{"formula": "a-InGaZnO4 (cooling rate 3 K/ps)", "case": "24 In atoms, defect-free, melt-quenched sample 8", "xc": "LAK on r2SCAN geometries", "remark": "such values missed their lab check, which had only other elements; a learned potential made the glass", "¹¹⁵In C_Q magnitude averaged over all sites [MHz]": 225, "mean absolute ¹¹⁵In C_Q of the 9 InO5 sites [MHz]": 227, "mean absolute ¹¹⁵In C_Q of the 15 InO6 sites [MHz]": 224}